Crystal & Space group & System & Theory & Density of states within about 0.4 eV of the Fermi level [states/eV per atom] \\
\hline
orthorhombic Ti$_{2}$WMoSi$_{4}$ (titanium tungsten molybdenum silicide) & Pmm2, no. 25 & antimony dopant on a silicon site (next to 2 Mo, 6 Si, 3 Ti and 1 W), 12.5% Sb-doped & PBEsol & 0.549 \\